First-principles data

- Ti(OMe)4 adsorbed on bare Rh(111), coverage 1.01 per nm², intact: rev-vdW-DF2 closest bonding distance of adsorbate Ti to surface Rh 2.40 Å